r²SCAN+rVV10 run on rock-salt MgO with 4 Be for Mg in 16 formula units, one quasi-random cell, (111) film clamped to the lattice of TiN, space group P1, pseudocubic axes a ≤ b ≤ c (remark: this method missed its lab check; for one orientation of the dopants; the film keeps a shear from its dopants' order; r2SCAN+rVV10 missed a lab check of how strain shifts anatase's soft mode) finished: soft-mode frequency along c = 437 cm-1, soft-mode share of the ionic permittivity along a = 0.06, soft-mode share of the ionic permittivity along c = 0.10